DFT results

When the recoil ejection of In from the surface of initially bare amorphous InGaZnO4, then modified (O replaced by 2 F: 7.7 per nm²) (kick along the outward normal to the In atom, which has 2 In-O and 4 In-F bonds to the surface and lies 1.78 Å below the highest atom, 1.16 nm² cell at 0 K) is calculated with r²SCAN (remark: a learned potential made the glass), the mean length of its In-O bonds to the surface (before the kick) is 2.14 Å, the mean length of its In-F bonds to the surface (before the kick) is 2.17 Å, the Bader charge of the kicked In (before the kick) is 2.09 e, the mean Bader charge of the F bonded to it (before the kick) is -0.74 e and the mean Bader charge of the O bonded to it (before the kick) is -1.25 e.